crystal & system & method & remark & result \\
\hline
antipolar orthorhombic (Pbca) ZrO2 with Sc on 6.25% of the cation sites, compensating vacancies on 1.56% of the O sites and uncompensated vacancies on 3.12% of the O sites & stress-free, one quasi-random Zr30Sc2O61 cell & HSE06 on r2SCAN+rVV10 geometries & not checked against measurements & theoretical band gap (counting any defect levels) 1.8 eV \\
antiparallel GaSe-type AlSe/SnS$_2$ heterobilayer (AlSe on top) in AbC/AccA stacking & stacking notation starts at the bottom, capitals mark anions, common in-plane lattice imposed on the layers & rev-vdW-DF2 & not checked against measurements & theoretical band gap 0.7 eV \\